First-principles data

Formula	Space group	System	Method	Remark	Work function [eV]	observed
NiTe	-	(11-20) film, about 8 Å thick, with Se for the outermost Te	PBEsol	-	4.91	-
Sb2S3	-	Cd dopant on a Sb site (5-fold site) in a sheet, dopant: Cd, 25%	PBE	doubtful	5.22	-
WP2	Cmc21, orthorhombic	(010)-oriented surface, 16.7 Å thick film	BLYP	-	4.61	-
half-Heusler ScAuSn	F-43m, cubic	(110)-oriented surface, 11.5 Å thick film	PBE	-	4.15	-
NaLiO4	P2/m	(110) surface, 10.2 Å film	PBEsol	-	4.74	-
TiSnSSe3	-	Cl dopant on a S site in a sheet, substituted fraction x = 1/6	r²SCAN	-	5.91	-
Fe	-	(001) film, about 13 Å thick, with Ta for the outermost Fe	MS2	-	4.90	-
B2 RuAl	Pm-3m, cubic	(110)-oriented surface, 4.2 Å thick film	r²SCAN	-	4.73	-
beta-tin Si	I41/amd	(110) surface, 21.9 Å film	PBEsol	-	4.80	Si (Fd-3m): work function = 4.7 eV (single crystal, (110) face, clean reconstructed surface)
LiCdO2	R-3m, rhombohedral	(11-20)-oriented surface, 9.6 Å thick film	PBEsol	-	5.57	-
LaCoSi	-	(100) film, about 8 Å thick (on the ordered crystal's own axes), with Ga for the outermost Si	HSE06	doubtful: this k-mesh is coarse for a metal	3.22	-
Ba2PdO3	-	(100) slab, ~10 Å thick, outermost Ba replaced by Sr	r²SCAN	-	2.74	-